DFT results

When NaReF₆ [Fm3̄m] is calculated with DFT (PBEsol), the spin polarisation near the Fermi level is 100 %, the shear modulus (Hill average) is 9.06 GPa, the Young's modulus (Hill average) is 24.14 GPa, the elastic constant C11 is 59.80 GPa, the elastic constant C12 is 5.89 GPa and the elastic constant C44 is 3.44 GPa. We ran r2SCAN+SOC on Y₂CoCu [P4/mmm] (remark: not the ground state) and found that its density of states within about 0.2 eV of the Fermi level is 0.621 states/eV per atom, its largest spin moment on one atom is 1.480 μB and its largest orbital moment on one atom, in size is 0.054 μB. We ran DFT (PBEsol) on NbCo₄Pt [F4̄3m] ((001)-plane biaxial strain: +3%) and found that its density is 11.69 g/cm³, its mean distance to the nearest neighbour is 2.452 Å, its shortest distance from Co to its first shell of neighbours is 2.330 Å, its longest distance from Co to its first shell of neighbours is 2.418 Å and its strain normal to the (001) plane is -2.550 %. We ran DFT (PBEsol) on Zn5Ir6Al [Immm] (-2% uniaxial strain along [100]) and found that its density of states within about 0.4 eV of the Fermi level is 0.719 states/eV per atom, its energy relative to the unstrained cell is 4.560 meV/atom and its uniaxial stress, positive in tension is -5.405 GPa. When Fe₅NiSi₂ [P4̄m2] is calculated with r2SCAN meta-GGA, the volume is 11.1 Å³/atom. We ran HSE06 hybrid DFT on Li2MgZrSeS3 [Pm] and found that its calculated band gap is 1.44 eV. We ran DFT (PBEsol) on Ti2Ag3 [I4/mmm] and found that its density of states within about 0.2 eV of the Fermi level is 0.960 states/eV per atom, its spin polarisation near the Fermi level is -2.98 % and its largest spin moment on one atom is 0.484 μB. When Cr₂HfZr₂S₈ [C2/m] is calculated with PET-OMat-S (machine-learned potential), the shear modulus (Hill average) is 34.42 GPa, the Young's modulus (Hill average) is 82.20 GPa, the Poisson's ratio (Hill average) is 0.194, the longitudinal speed of sound in a polycrystal is 4.481 km/s, the transverse speed of sound in a polycrystal is 2.760 km/s and the elastic Debye temperature is 331.8 K. When Hf₂Nb₂WC₅ [R3m] (pressure: 6 GPa) is calculated with TM, the calculated band gap is 0.00 eV. When SmScSi [I4/mmm] ((100)-plane biaxial strain: +2.4%) is calculated with DFT (PBEsol), the density of states within about 0.2 eV of the Fermi level is 3.897 states/eV per atom, the spin polarisation near the Fermi level is 90.44 %, the largest spin moment on one atom is 5.478 μB, the energy relative to the unstrained cell is 7.697 meV/atom and the mean in-plane stress, positive in tension is 2.500 GPa. When MoPt₃Si₂ [P4/mmm] is calculated with DFT (PBEsol), the density of states within about 0.2 eV of the Fermi level is 0.630 states/eV per atom. We ran TASK on PbSiO4 [F-43m] and found that its calculated smallest direct gap is 2.528 eV.